Computed values

According to HSE06 hybrid DFT, Ba₃Sr₆Mg₆Cu₆As₄P₈ (C2/m) has a volume of 23.1 Å³ per atom.
According to GGA-PBEsol, Ti₇In₂Ga₂B₈ (Pmn2₁) has an energy of formation of -0.82 eV per atom.
According to r2SCAN meta-GGA, MoFe3Al2 (P-3m1) has a net moment of 0.00 μB per atom.
According to r2SCAN meta-GGA, the (13-3) face of Ta₅C₃N₃ (C2/m) has a surface energy of 1.45 J/m².
At the r2SCAN meta-GGA level, SnMoO₃ (R-3) shows a volume of 15.7 Å³ per atom.
According to r2SCAN meta-GGA, Na2CuVO4 (Pc) has a density of 3.49 g/cm³, an energy above competing phases of 41 meV/atom and a cohesive energy of 4.77 eV/atom.
According to r2SCAN meta-GGA, the (211) surface of Cu2ZnSe2 (P-4m2) (remark: perhaps lowered by a distortion) has a surface energy of 0.24 J/m².
At the r2SCAN meta-GGA level, KV₂O₅ (C2/m) shows a calculated band gap of 0.71 eV.
At the r2SCAN meta-GGA level, interstitial He in Sc4N3 (R-3m) shows a change of the cell's net moment with one He atom added of 0.00 μB.
According to r2SCAN meta-GGA, Ga₃Mo₂S₇ (P-6) has a density of 3.97 g/cm³, an energy above competing phases of 8 meV/atom and a cohesive energy of 4.24 eV/atom.
According to r2SCAN+rVV10, CsBaTi₅NbBi₄Sb₄ (Fmm2) has a calculated band gap of 0.00 eV.
At the r2SCAN meta-GGA level, Li₈Sr₈Mg₂Ga₈Al₁₃SiN₃₁ (P1) shows a net moment of 0.00 μB per atom.
At the the study of a defect (r2SCAN, against HSE06's band edges) level, a substitutional P impurity at the S site in Li₆Hg₃Al₄SiS₁₄ (P3) shows a defect's formation energy in mid-gap, under the growth that favours it of 0.93 eV.
According to r2SCAN+U, quasi-harmonic to first order, Al3VO6 (R-3) has a mean linear thermal expansion at 300 K by r2SCAN+U of 5.7 10⁻⁶/K, a mean linear thermal expansion from 300 to 1000 K by r2SCAN+U of 7.6 10⁻⁶/K, a mean Grüneisen parameter at 300 K by r2SCAN+U of 1.34 and a thermal pressure coefficient at 300 K by r2SCAN+U of 4.14 MPa/K.
According to r2SCAN+rVV10, ordered NaIn₀.₄Ga₀.₆O₂ (P-1) has a net moment of 0.00 μB per atom.
At the r2SCAN meta-GGA level, La₂Cu₃O₂ (P-3m1) shows a net moment of 0.00 μB per atom.